Computed values

O-precovered Ru(0001) (0.25 ML, hcp sites, 2×2), Cl atom (in ClHSi; bonded to Si, and to Ru of the surface) of reacted SiH3Cl (split into ClHSi (on O and Ru) and 2 × H (on Ru)), coverage 0.99 per nm²
functional: RPBE ΔSCF on r2SCAN+rVV10 geometries
remark: not checked against measurements; other products may be lower
Cl 2p3/2 CLS vs. Si-bonded Cl in gas-phase SiH3Cl (WF of the adsorbate-free surface added): -2.22 eV

clean Mo(110), reaction [C5H7O2]* + Mo(C6H6)2 → [C5H7O2]Mo(C6H6)* + C6H6 at a full inhibitor layer of acetylacetone (enol) (bound by Hacac → C5H7O2* + ½ H2; 3.3 per nm²), less one molecule per cell,, 1.54 nm² cell, gas at 10 Pa
functional: transition-state theory on r2SCAN+rVV10
remark: not checked against measurements; from a constrained structure, not a true saddle; the constraint may raise the top; with estimated vibrations
lg(A/s⁻¹) for the forward reaction of the adsorbed reactant, T = 250 °C: 11.8
log10 k_fwd (k_fwd in s⁻¹, adsorbed reactant) at 250 °C: -11.6